Calculated properties

Task: estimate the vdW-DF-C09 result for a neutral vacant O site (next to 3 Ga and 1 Mg) in MgZnGa4O8 (F-43m, no. 216) (28-atom cell).
Answer: calculated largest gap near E_F 1.129 eV and calculated energy gap between occupied and unoccupied states 1.129 eV
Experimentally, undoped Zn0.5Mg0.5Ga2O4 (alloy, spinel, Fd-3m) has an optical gap of 4.75 eV (single crystal, pseudo-direct, optical absorption).

Q: What does PBEsol give for a (0001) slab of SiO2 (about 7 Å thick, with S for the outermost O)?
A: The valence band maximum below the vacuum level is 7.14 eV.

Task: estimate the SevenNet-l3i5 (machine-learned potential) result for the (11-20) surface of TlGaPAs (R3m) (6.2 Å film).
Answer: surface energy σ 0.43 J/m2

Q: What does PBEsol give for a neutral C interstitial in 4H-SiC (P63mc) (72-atom cell, Si-rich) (remark: doubtful)?
A: The formation energy is 7.17 eV.

Q: What does TPSS give for a (101) film of RbInTe2 (about 8 Å thick, with Au for the outermost Rb)?
A: The valence band maximum below the vacuum level is 5.27 eV.

Q: What does PET-MAD-S 1.6 (machine-learned potential) give for Ge substituting for Bi in Au2Bi (Fd-3m, no. 227) (1 in 8)?
A: The ΔE_sub is 0.88 eV.

Q: What does PBEsol give for Ga3B3As2N4 (Cm)?
A: The static dielectric constant is 17.8.

Task: estimate the PBEsol result for In2Si2O7 (C2/m, no. 12).
Answer: formation energy per atom -2.35 eV per atom

Q: What does PBEsol give for TiTaRu2 (Fm-3m, no. 225)?
A: The mean atomic volume is 14.8 Å³/atom.

Q: What does PBE give for the (11-20) surface of PbSb2O6-type SrSb2O6 (P-31m) (5.4 Å film)?
A: The valence band maximum below the vacuum level is 6.58 eV.

Q: What does LAK give for an atomically thin sheet of SnGeSb4Te8 (C2/m, no. 12) (2 layers)?
A: The valence band maximum below the vacuum level is 4.44 eV.

Q: What does optB88-vdW give for a (100)-oriented surface of Si2CN4 (Aea2, no. 41) (5.5 Å film) (remark: doubtful: it includes the strain energy of another functional's geometry)?
A: The surface energy σ is 1.47 J/m2.